We ran HISS on an O vacancy near the interface of amorphous Al2O3 on monolayer MoS2 (3.8 Å into the amorphous Al2O3 from interface 2, at a site bonded to 3 Al, Fermi level at the VBM of monolayer MoS2, against O2 molecules) (remark: one site in one model; not converged with the cell's size; not checked against measurements) and found that its E_form(q = +1) is 4.11 eV. We ran HISS on interstitial oxygen near the interface between amorphous Al₂O₃ and the underlying amorphous InGaZnO₄ (3.0 Å into the amorphous InGaZnO4 from interface 2, bonded to 1 In + 1 O + 1 Zn at charge 0, bonded to 1 Al + 2 In + 1 Zn at charge -2, Fermi level at the VBM of amorphous InGaZnO4, against O2 molecules) (remark: one site in one model; not checked against measurements) and found that its E_form(q = 0) is 0.86 eV.